At the r2SCAN+rVV10 level, a boron substitutional on sulfur in Ge4SeS3 (P-1, triclinic) (atomically ordered alloy, substitution at the 2i Wyckoff site, 3 neighbouring Ge atoms, average site–Ge distance 2.43 Å) (remark: this charge state isn't settled) shows a distance from the B atom to its nearest neighbour, Ge (charge -3) of 2.09 Å and a displacement of the B atom from the lattice site (charge -3) of 0.19 Å.